Computed values

HSE06 with spin-orbit coupling predicts that Ag2ZrTe3 (#12) has a difference between the direct and fundamental band gaps (HSE06+SOC) of 0.22 eV and a spin–orbit lowering of the HSE06 gap E_g of 0.12 eV.

HSE06 with spin-orbit coupling gives AgBiOS (#129) a difference between the direct and fundamental band gaps (HSE06+SOC) of 0.36 eV and a spin–orbit lowering of the HSE06 gap E_g of 0.25 eV.

HSE06 with spin-orbit coupling predicts that Ca3Ga2P4 (#15) has a difference between the direct and fundamental band gaps (HSE06+SOC) of 0.10 eV and a spin–orbit lowering of the HSE06 gap E_g of 0.05 eV.

HSE06 with spin-orbit coupling predicts that PbZrO4 (P2/c) has a difference between the direct and fundamental band gaps (HSE06+SOC) of 0.18 eV and a spin–orbit lowering of the HSE06 gap E_g of -0.02 eV.

HSE06 with spin-orbit coupling gives chalcopyrite TlCuS2 (#122) a difference between the direct and fundamental band gaps (HSE06+SOC) of 0.00 eV and a spin–orbit lowering of the HSE06 gap E_g of -0.01 eV.

HSE06 with spin-orbit coupling gives Cu2ZnSiS4 (Pmn21) a difference between the direct and fundamental band gaps (HSE06+SOC) of 0.00 eV and a spin–orbit lowering of the HSE06 gap E_g of 0.00 eV.

HSE06 with spin-orbit coupling predicts that Bi2ZnO5 (#61) has a difference between the direct and fundamental band gaps (HSE06+SOC) of 0.00 eV and a spin–orbit lowering of the HSE06 gap E_g of -0.01 eV.

HSE06 with spin-orbit coupling predicts that Cd3O2(SO4) (#2) has a difference between the direct and fundamental band gaps (HSE06+SOC) of 0.13 eV and a spin–orbit lowering of the HSE06 gap E_g of 0.00 eV.